Task: estimate the GLLB-SC result for SnSi5C6 [P3m1] (-1.6% biaxial strain in the (0001) plane).
Answer: theoretical smallest direct gap 2.915 eV

Task: estimate the HISS result for Bi2O2Se [I4/mmm] (biaxially strained by +3% in the (100) plane).
Answer: theoretical smallest direct gap 2.127 eV, energy relative to the unstrained cell 15.73 meV/atom and mean in-plane stress, positive in tension 4.475 GPa

Q: What does PBEsol+D3(BJ) give for SrCaAl2Si2O8F2 [C2]?
A: The theoretical smallest direct gap is 5.234 eV.

Task: estimate the r2SCAN+SOC result for HfGe3O8 [C2/m].
Answer: theoretical smallest direct gap 2.770 eV